Simulation summary

| crystal | space group | case | theory | remark | result |
|---|---|---|---|---|---|
| underdense amorphous InGaZnO4 of density 5.24 g/cm³ | - | O atom (bonded to 2 In and 2 Zn; 1.77 Å from the defect) at interstitial H (charge +1; as a hydroxyl; nearest metals Zn at 2.4 Å, Zn at 2.4 Å, In at 2.7 Å, In at 2.7 Å and In at 2.7 Å) | LAK on r2SCAN geometries | such values missed their lab check; a learned potential made the glass; the sign means little, as η is near 1 | C_Q(¹⁷O) -1.36 MHz |
| the gas-phase dissociative electron attachment e⁻ + B(SiH3)Cl2 → BCl2⁻ + SiH3 | - | - | B2GP-PLYP-D3(BJ)//ωB97X-D3(BJ) | not checked against measurements | thermodynamic threshold (T = 0 K) 2.39 eV |
| the reaction iPr-amd* → CH3CH(CH2)NC(CH3)NCH(CH3)CH3* + H* on Al/Co-terminated CoAl(110) | - | iPr-amd: N,N'-diisopropylacetamidinate | harmonic transition-state theory on optB88-vdW//rev-vdW-DF2 | the same calculation in rev-vdW-DF2 missed its lab check on barriers; the program warned about an electronic state | log10 of the rate constant of the forward reaction in s⁻¹ at 200 °C 9.4; log10 of the rate constant of the forward reaction in s⁻¹ at 300 °C 10.0; log10 of the rate constant of the forward reaction in s⁻¹ at 400 °C 10.5; log10(k_rev/s⁻¹) at 300 °C, per site at unit coverages 3.6 |
| RhSi | Pnma, No. 62 | V_Rh–O complex, O adjacent to 3 Si | r2SCAN+rVV10 on rescaled r2SCAN geometries | not checked against measurements | binding energy of interstitial oxygen to the vacancy excluding ZPE (positive for attraction) 2.98 eV; energy released when the vacancy captures an interstitial O atom (positive if exothermic, with r²SCAN zero-point correction) 2.97 eV |